Simulation summary

K2P3 (Fddd) by r²SCAN+rVV10 → theoretical electronic band gap 1.23 eV
Sr3MgIrO6 (#167) by DFT-HSE06 → theoretical electronic band gap 1.37 eV
Ho2Sb5 (#11) by r²SCAN+rVV10 (remark: 4f levels left out) → theoretical electronic band gap 0.00 eV
Cs2LiCeF6 (#225) by DFT-HSE06 → theoretical electronic band gap 5.09 eV
CrFeCoNi (#6) by DFT-r2SCAN → theoretical electronic band gap 0.00 eV
K(H2)(SH) (#26) by DFT-HSE06 → theoretical electronic band gap 4.70 eV
Ag4Br2Cl2F (C2/m) by DFT-HSE06 → theoretical electronic band gap 0.00 eV
BaC2 (C2/c) by GW (G0W0@r²SCAN) → theoretical electronic band gap 4.28 eV
Li4CrW2SbO12 (#1) by DFT-HSE06 → theoretical electronic band gap 2.77 eV
RbNaSe (#129) by DFT-HSE06 → theoretical electronic band gap 2.97 eV
PdIn3 (#63) by DFT-r2SCAN → theoretical electronic band gap 0.00 eV
Ga2(HPO3)3·4H2O (#4) by DFT-HSE06 → theoretical electronic band gap 7.44 eV